Simulation summary

When the gas-phase dissociative ionization e⁻ + AlMeI → AlI + CH3⁺ + 2 e⁻ is calculated with CCSD(T)//ωB97X-D3(BJ) (remark: not checked against measurements), the thermochemical onset at 0 K is 11.29 eV.
When the gas-phase dissociative ionization e⁻ + TiCl2(NMe2)2 → TiCl(NMe2)2⁺ + Cl + 2 e⁻ is calculated with B2GP-PLYP-D3(BJ)//ωB97X-D3(BJ) (remark: not checked against measurements), the thermochemical onset at 0 K is 10.97 eV.
When the gas-phase ion-pair dissociation e⁻ + PtOCl₂ → PtCl₂⁺ + O⁻ + e⁻ is calculated with CCSD(T)//ωB97X-D3(BJ) (remark: not checked against measurements; a ground state's spin is unsure), the thermochemical onset at 0 K is 11.72 eV.
We ran r²SCAN-D4//ωB97X-D3(BJ) on the gas-phase dissociative ionization e⁻ + Hf(NEtMe)2 → Hf(NEtMe) + NEtMe⁺ (rearranged) + 2 e⁻ (remark: not checked against measurements) and found that its thermochemical onset at 0 K is 8.90 eV.
We ran r²SCAN-D4//ωB97X-D3(BJ) on the gas-phase dissociative electron attachment e⁻ + Zr(OMe)2 → Zr(OMe)⁻ + OCH3 (remark: not checked against measurements; a ground state's spin is unsure) and found that its thermochemical onset at 0 K is 4.37 eV.
We ran r²SCAN-D4//ωB97X-D3(BJ) on the gas-phase dissociative ionization e⁻ + MoCl(OMe) → MoCl⁺ + OCH3 + 2 e⁻ (remark: not checked against measurements) and found that its thermochemical onset at 0 K is 11.77 eV.
We ran ωB97M-V//ωB97X-D3(BJ) on the gas-phase dissociative ionization e⁻ + HfCl3(OiPr) → HfCl2(OiPr) + Cl⁺ + 2 e⁻ (remark: not checked against measurements) and found that its thermochemical onset at 0 K is 18.30 eV.
When the gas-phase reaction e + GeH₂(OH)₂ → GeH(OH)₂ + H⁺ + 2e is calculated with CCSD(T)//ωB97X-D3(BJ) (remark: not checked against measurements), the thermochemical onset at 0 K is 17.17 eV.
We ran r²SCAN-D4//ωB97X-D3(BJ) on the gas-phase dissociative electron attachment e⁻ + pyrazole → C3H3N2 (SMILES C1=C[N]N=C1) + H⁻ (remark: not checked against measurements) and found that its thermochemical onset at 0 K is 3.88 eV.
When the gas-phase ion-pair formation e⁻ + RhCp(CO)(NMe3) → Rh(CO)(NMe3)⁺ + Cp⁻ + e⁻ is calculated with PBE0-D3(BJ)//ωB97X-D3(BJ) (remark: not checked against measurements; a ground state's spin is unsure), the thermochemical onset at 0 K is 7.72 eV.
We ran B2GP-PLYP-D3(BJ)//ωB97X-D3(BJ) on the gas-phase dissociative ionization e⁻ + TiCl3(NMe2) → TiCl2(NMe2)⁺ + Cl + 2 e⁻ (remark: not checked against measurements) and found that its thermochemical onset at 0 K is 11.66 eV.
We ran r²SCAN-D4//ωB97X-D3(BJ) on the gas-phase ion-pair dissociation e⁻ + RuO₂ → RuO⁺ + O⁻ + e⁻ (remark: not checked against measurements; a ground state's spin is unsure) and found that its thermochemical onset at 0 K is 12.81 eV.
When e + RuO(OH)₂ → OH + RuO(OH)+ + 2e (dissociative ionization, gas phase) is calculated with PBE0-D3(BJ)//ωB97X-D3(BJ) (remark: not checked against measurements; a ground state's spin is unsure), the thermochemical onset at 0 K is 11.91 eV.
When the gas-phase ion-pair formation e⁻ + GeMe(NMe2) → Ge(NMe2)⁺ + CH3⁻ + e⁻ is calculated with B2GP-PLYP-D3(BJ)//ωB97X-D3(BJ) (remark: not checked against measurements), the thermochemical onset at 0 K is 9.09 eV.
When electron-induced heterolytic cleavage of gas-phase NiF into the Ni cation and the F anion is calculated with B2GP-PLYP-D3(BJ)//ωB97X-D3(BJ) (remark: not checked against measurements), the thermochemical onset at 0 K is 8.62 eV.
When WClBr₂⁺ formation from gas-phase WCl₂Br₂ (e⁻ + WCl₂Br₂ → WClBr₂⁺ + Cl + 2e⁻) is calculated with B2GP-PLYP-D3(BJ)//ωB97X-D3(BJ) (remark: not checked against measurements; a ground state's spin is unsure), the thermochemical onset at 0 K is 11.89 eV.
When the gas-phase ion-pair formation e⁻ + RhMeF2 → RhMeF⁺ + F⁻ + e⁻ is calculated with CCSD(T)//ωB97X-D3(BJ) (remark: not checked against measurements), the thermochemical onset at 0 K is 9.68 eV.
When the gas-phase ion-pair dissociation e⁻ + TaO(NH₂) → Ta(NH₂)⁺ + O⁻ + e⁻ is calculated with ωB97M-V//ωB97X-D3(BJ) (remark: not checked against measurements; spin-contaminated; a ground state's spin is unsure), the thermochemical onset at 0 K is 13.39 eV.
When the gas-phase dissociative electron attachment e⁻ + HfOCl → HfCl⁻ + O is calculated with B2GP-PLYP-D3(BJ)//ωB97X-D3(BJ) (remark: not checked against measurements), the thermochemical onset at 0 K is 7.30 eV.
We ran ωB97M-V//ωB97X-D3(BJ) on the gas-phase ion-pair formation e⁻ + InPhCl2 → InCl2⁻ + Ph⁺ + e⁻ (remark: not checked against measurements) and found that its thermochemical onset at 0 K is 7.91 eV.
We ran r²SCAN-D4//ωB97X-D3(BJ) on the gas-phase ion-pair formation e⁻ + InF3 → InF2⁺ + F⁻ + e⁻ (remark: not checked against measurements) and found that its thermochemical onset at 0 K is 10.08 eV.
We ran r²SCAN-D4//ωB97X-D3(BJ) on e + Si(SiH₃)Cl₃ → SiH₃ + SiCl₃+ + 2e (dissociative ionization, gas phase) (remark: not checked against measurements) and found that its thermochemical onset at 0 K is 11.01 eV.
When Br atom elimination from SnFBr upon gas-phase electron capture to leave the SnF⁻ anion is calculated with CCSD(T)//ωB97X-D3(BJ) (remark: not checked against measurements), the thermochemical onset at 0 K is 2.33 eV.
We ran PBE0-D3(BJ)//ωB97X-D3(BJ) on the gas-phase dissociative ionization e⁻ + NsBu2 → CH3CHNCH(CH3)CH2CH3⁺ + C2H5 + 2 e⁻ (parent molecule: di-sec-butylaminyl radical) (remark: not checked against measurements) and found that its thermochemical onset at 0 K is 9.03 eV.